Calculated properties

L12 Ni<sub>3</sub>Ge, (111) facet, 8.1 Å thick film by SevenNet-l3i5 (machine-learned potential) => surface energy 1.5 J/m2
zinc-blende ScN in F-43m by HSE06+BSE => binding energy of the lowest direct exciton 0.437 eV, energy of the lowest bright exciton 3.292 eV, refractive index at 589 nm with excitons 2.642; vs measured: ScN (Fm-3m): refractive index 2.46
MgZr3Pt2PdAl2 in Amm2, (110) surface, 6.9 Å film by optPBE-vdW (remark: doubtful: it includes the strain energy of another functional's geometry) => surface energy 1.8 J/m2
hexagonal NiCu<sub>3</sub> in P-6m2, (11-20) facet, 5.0 Å thick film by DFT-LDA => density of states within about 0.2 eV of the Fermi level 0.752 states/eV per atom, spin polarisation near the Fermi level -39.89 %, largest spin moment on one atom 0.384 μB
tetragonal Ir<sub>3</sub>RhAl<sub>4</sub> in I4/mmm by GGA-PBEsol => lowest optical phonon at the zone centre (negative if imaginary) 114.2 cm⁻¹
cubic Laves phase YCo<sub>2</sub> in Fd-3m, calcium incorporated on the yttrium sublattice, 1 out of 8 by r²SCAN => density of states within about 0.4 eV of the Fermi level 0.820 states/eV per atom, spin polarisation near the Fermi level -57.87 %, net spin moment of the cell 17.09 μB, largest spin moment on one atom 1.597 μB
Na2ThAs2 in P-3m1 by HISS => calculated band gap 2.0 eV
tetragonal CaLa<sub>4</sub>Te<sub>5</sub> in I4/mmm, (001) facet, 16.0 Å thick film by HSE => calculated band gap 0.0 eV